{"formula": "amorphous Si3N4 with 4.3 NH2 and 4.3 NH per nm²", "case": "dichlorobis(cyclopentadienyl)hafnium adsorbed, 1.16 nm² cell, gas at 10 Pa", "xc": "transition-state theory on ωB97M-V//r2SCAN+rVV10", "remark": "not checked against measurements; one patch of a glass that a learned potential made; the reference surface relaxed to a lower form; the slab has a lower form", "log10 of the equilibrium fractional coverage by the intact molecule, ignoring reactions (250 °C)": -4.3}